First-principles data

When a surface O atom (bonded to H and Si, and to Hf of the adsorbate; donating an H bond to O; level with the adsorbate-free surface's top heavy atom) beside the adsorbed product of the step Hf-O-H* + TiCl4 → Hf-O-TiCl3* + HCl (earlier: HfCl4 binds at O-H and loses Cl as HCl, then H2O replaces the grafted group's Cl with OH, releasing HCl (three times)) on α-cristobalite SiO2(101) with 4.9 single silanols per nm² (coverage 0.61 per nm²) is calculated with r²SCAN+rVV10 (remark: the product may have lower forms), the O–H bond length is 0.98 Å, the O–Si bond length is 1.69 Å, the r(O_surf–Hf_ads) is 2.26 Å and the H-to-acceptor separation in the H bond donated to oxygen is 2.30 Å. We ran r²SCAN+rVV10 on a surface O atom (bonded to H and Hf, and to Ga of the adsorbate; accepting an H bond from O; 0.1 Å above the adsorbate-free surface's top heavy atom) beside intact adsorbed GaMe3 on (-111)-oriented monoclinic HfO2 after surface hydroxylation (2.3 × 10¹⁴ terminal and 2.3 × 10¹⁴ bridging OH groups/cm²) (coverage 0.76 per nm²) and found that its O–H bond length is 0.96 Å, its O–Hf bond length is 2.13 Å, its r(O_surf–Ga_ads) is 2.07 Å and its d(H···A) of the H-bond accepted from O is 1.98 Å.